pristine Ru(0001) compared to a-TiO$_2$ with a surface OH density of 4.1 per nm², initial uptake of tricarbonyl(trimethylenemethane)ruthenium after the inhibitor butylphosphonic acid (100 Pa; a layer with a one-molecule gap in each cell wherever it stays), precursor at 10 Pa; transition-state theory on r2SCAN+rVV10 (no better than guessing on published processes) (remark: this method missed its lab check on sticking probabilities; first steps on ideal surfaces, not a film's selectivity; one patch of a glass that a learned potential made; this approach missed its lab check on selectivity; uptake on Ru(0001) is rough; uptake on TiO2 is rough); log10 of the ratio of the uptake rate on Ru(0001) to that on TiO$_2$ at 150 °C -0.8; log10 of the ratio of the uptake rate on Ru(0001) to that on TiO$_2$ at 250 °C -0.7